{"compound": "TaMoFe", "space_group": "P4/nmm, No. 129", "method": "r²SCAN", "mean Bader basin volume (Ta) [Å³]": 15.1, "mean Bader basin volume (Mo) [Å³]": 16.4, "mean Bader basin volume (Fe) [Å³]": 13.5}
{"compound": "BaGa2SnSe6", "space_group": "C2/c, No. 15", "method": "r²SCAN+rVV10", "mean Bader basin volume (Ba) [Å³]": 27.7, "mean Bader basin volume (Ga) [Å³]": 14.5, "mean Bader basin volume (Sn) [Å³]": 20.9, "mean Bader basin volume (Se) [Å³]": 34.8}
{"compound": "Rh5CuZn6", "space_group": "Immm, No. 71", "method": "r²SCAN", "mean Bader basin volume (Rh) [Å³]": 16.3, "mean Bader basin volume (Cu) [Å³]": 12.2, "mean Bader basin volume (Zn) [Å³]": 10.7}
{"compound": "SrMn2O6", "space_group": "P-31m, No. 162", "method": "r²SCAN+U", "mean Bader basin volume (Sr) [Å³]": 17.4, "mean Bader basin volume (Mn) [Å³]": 6.3, "mean Bader basin volume (O) [Å³]": 13.8}
{"compound": "Ta2PtGa3", "space_group": "P63/mmc", "method": "r²SCAN", "mean Bader basin volume (Ta) [Å³]": 16.4, "mean Bader basin volume (Pt) [Å³]": 20.3, "mean Bader basin volume (Ga) [Å³]": 13.0}
{"compound": "Fe4Al3B2", "space_group": "P4/mmm", "method": "r²SCAN", "mean Bader basin volume (Fe) [Å³]": 13.7, "mean Bader basin volume (Al) [Å³]": 5.6, "mean Bader basin volume (B) [Å³]": 9.5}
{"compound": "SrGdAgTe2Se", "space_group": "Cmcm, No. 63", "method": "r²SCAN+rVV10", "mean Bader basin volume (Ag) [Å³]": 21.3, "mean Bader basin volume (Sr) [Å³]": 20.3, "mean Bader basin volume (Gd) [Å³]": 18.1, "mean Bader basin volume (Te) [Å³]": 41.1, "mean Bader basin volume (Se) [Å³]": 30.9}
{"compound": "Ba2MnNbS6", "space_group": "Fm-3m, No. 225", "method": "r²SCAN", "mean Bader basin volume (Ba) [Å³]": 26.0, "mean Bader basin volume (Mn) [Å³]": 9.7, "mean Bader basin volume (Nb) [Å³]": 11.8, "mean Bader basin volume (S) [Å³]": 25.9}